Calculated properties

- ZnAl5S8 in I-4m2: rev-vdW-DF2 density of states within about 0.4 eV of the Fermi level 0.170 states/eV per atom
- hafnium titanium telluride (Hf2TiTe6) in P-3m1, trigonal, Se_{Te} (site 1 of 3), 1/24 substitution: rev-vdW-DF2 density of states within about 0.4 eV of the Fermi level 0.357 states/eV per atom
- TiWMoAl9 intermetallic in Fmm2, orthorhombic, neutral v_{Al} (next to 8 Al, 2 Mo and 2 Ti), 36 atoms/cell: r²SCAN density of states within about 0.4 eV of the Fermi level 0.243 states/eV per atom
- titanium cobalt silicide (TiCo6Si6) in P-31m, trigonal: TM density of states within about 0.4 eV of the Fermi level 0.579 states/eV per atom, spin polarisation near the Fermi level -4.08 %, largest spin moment on one atom 0.378 μB
- Ca2MgAu3Al4 intermetallic in C222, orthorhombic, Ge_{Al} (site 3 of 3), 1/12 substitution: PBEsol (remark: doubtful: it relaxed to a cell whose proportions differ from the given one's by over 8%) density of states within about 0.4 eV of the Fermi level 0.491 states/eV per atom
- tantalum(IV) sulfide (TaS2) in R-3m, rhombohedral, Ga_{Ta}, 1/8 substitution: r²SCAN density of states within about 0.4 eV of the Fermi level 0.395 states/eV per atom
- Ag4Zn3 in P6/mmm, Au substituting for Ag (14-fold site), 6.25% Au: HISS (remark: doubtful: the cells may differ in a second way, such as a distortion that only some of them made, so their differences needn't come from the stated change) density of states within about 0.4 eV of the Fermi level 0.277 states/eV per atom
- SrCaYO3 in C2/m: HSE06 density of states within about 0.4 eV of the Fermi level 0.171 states/eV per atom, energy of mixing from Ca2YO3 and Sr2YO3 in the P-3m1 structure 23.86 meV/atom
- lanthanum aluminum silicide (LaAl2Si2) in Fmmm, orthorhombic: HSE12s+SOC density of states within about 0.4 eV of the Fermi level 0.457 states/eV per atom
- TaNb2Co9 in P4/mmm, neutral Co-on-Ta antisite, 48-atom cell: PBEsol density of states within about 0.4 eV of the Fermi level 1.150 states/eV per atom, spin polarisation near the Fermi level -6.63 %, net spin moment of the cell 9.413 μB, largest spin moment on one atom 1.882 μB
- Ru7Co5 in P3m1, Fe substituting for Ru (site 5 of 7), 14.3% Fe: LDA (remark: not the ground state) density of states within about 0.4 eV of the Fermi level 1.268 states/eV per atom, spin polarisation near the Fermi level -6.97 %, net spin moment of the cell 7.786 μB, largest spin moment on one atom 1.666 μB
- Zr2Ga intermetallic in P63/mmc, hexagonal, neutral Zr_{i}, 36 atoms/cell: HSEsol density of states within about 0.4 eV of the Fermi level 0.644 states/eV per atom